DFT results

TiCrN2 [P4/mmm], +2.4% equibiaxial strain in (110), other strain components zero; r2SCAN+rVV10; net magnetic moment: 0.65 μB/atom
L10 NiFe [P4/mmm], (001) biaxial strain, ε = +2%; DFT (PBEsol); net magnetic moment: 1.62 μB/atom; vs lab value: unstrained Fe0.5Ni0.5 (alloy, Fm-3m): saturation moment per atom 1.56 μB (single crystal, 300 K, disordered, volume magnetization)
TiYO3 [P3m1], under 5 GPa pressure; DFT (PBE); net magnetic moment: 0.20 μB/atom; vs lab value: TiYO3 (phase not stated) at ambient pressure: saturation moment per atom 0.168 μB (4.2 K, b and c are easy axes, magnetization)
Na4IrO4 [I4/m]; LAK; net magnetic moment: 0.17 μB/atom
V2SSe3 [P3m1]; HSE03; net magnetic moment: 0.33 μB/atom
Pb2TiTaO6 [P4/mmm], +1% axial strain in the [100] direction; hybrid DFT (HSE06) (remark: doubtful); net magnetic moment: 0.00 μB/atom
PdNi3F8 [R-3]; PBE+U; net magnetic moment: 0.33 μB/atom
Sr3NiIrO6 [R-3c]; DFT (PBE); net magnetic moment: 0.11 μB/atom
Mn2PtCdSb2 [Pm]; DFT (PBEsol); net magnetic moment: 0.00 μB/atom
KNb2VO7 [Pmc21]; PBE+U; net magnetic moment: 0.18 μB/atom
Sr2FeVO6 [P4/mmm]; PW91; net magnetic moment: 0.29 μB/atom
Cu2CdPbO4 [P4mm]; r2SCAN+rVV10; net magnetic moment: 0.03 μB/atom
MnFeNi2 [Pmmm], on the lattice of MnFePt2; DFT (PBEsol); net magnetic moment: 0.00 μB/atom
Zr2WVO8 [Cmmm], -1.5% biaxial strain in the (001) plane; DFT (PBEsol); net magnetic moment: 0.25 μB/atom
SrFeCu9P4 [C2/m]; DFT (PBE); net magnetic moment: 0.09 μB/atom
MoSn2S6 [C2/m], uniaxial [100] strain of +2%, laterally clamped; rev-vdW-DF2; net magnetic moment: 0.08 μB/atom
Ti3AlO6 [R3], in the Ti3GaO6 lattice; DFT (PBEsol); net magnetic moment: 0.09 μB/atom
Cs2VPbI6 [Fm-3m]; revPBE; net magnetic moment: 0.30 μB/atom
FeO [P42/mmc]; PBE+U (remark: not the ground state); net magnetic moment: 2.00 μB/atom
KCrAs2S7 [C2], (001) biaxial strain, ε = +2.4%; mBJ; net magnetic moment: 0.27 μB/atom
SrFe2P4O14 [P-1], (001) biaxial strain, ε = +3%; vdW-DF-cx (remark: not the ground state); net magnetic moment: 0.48 μB/atom
Mo2VReS8 [P-6m2], (0001) biaxial strain, ε = -2%; PBE+D3(BJ); net magnetic moment: 0.04 μB/atom
Cr3Se4, ultrathin sheet, uniaxially strained by +2% along a shortest lattice vector, transverse dimensions unchanged; DFT (LDA); net magnetic moment: 1.43 μB/atom
Ru3Co2Ni [P4/mmm], in the Fe3Co2Ni lattice; DFT (PBE); net magnetic moment: 0.53 μB/atom